Calculated properties

Calculations on trigonal ZrNb3V8 [No. 156] with DFT-r2SCAN yield an electronic DOS in a window of about ±0.4 eV centered on the Fermi energy of 1.181 states/eV per atom.
With HSE12, we obtain for a neutral Ta vacancy (site 3 of 5) in trigonal Ta5VC3 [No. 156] (calculated in a cell of 36 atoms) an electronic DOS in a window of about ±0.4 eV centered on the Fermi energy of 0.221 states/eV per atom.
Calculations on a substitutional Mo impurity at the vanadium site in V2GaC MAX phase (sublattice concentration 1/16) with AM05 yield an electronic DOS in a window of about ±0.4 eV centered on the Fermi energy of 0.580 states/eV per atom.
Calculations on orthorhombic V5MnRu6 [No. 65] with DFT-HSE06 (remark: not the ground state) yield an electronic DOS in a window of about ±0.4 eV centered on the Fermi energy of 0.494 states/eV per atom, a spin polarisation near the Fermi level of 67.19 % and a max. atomic spin moment m_s of 4.081 μ_B.